formula, space group, functional, remark, result
WCoNi6, Fmmm, HISS, -, electronic density of states near the Fermi level (within about 0.2 eV) 0.304 states/eV per atom; near-EF spin polarization 22.95 %; maximum spin magnetic moment on a single atom 2.364 μB
Au2Sn, Fm-3m, HSE, -, electronic density of states near the Fermi level (within about 0.2 eV) 0.317 states/eV per atom; mean Fermi velocity ⟨vF⟩ 13.85 10⁵ m/s
Bi6In2N, Fm-3m, HSE, doubtful, electronic density of states near the Fermi level (within about 0.2 eV) 0.452 states/eV per atom
ordered Ta0.5Nb1.5CoSi2, Cm, r2SCAN+rVV10, -, electronic density of states near the Fermi level (within about 0.2 eV) 0.588 states/eV per atom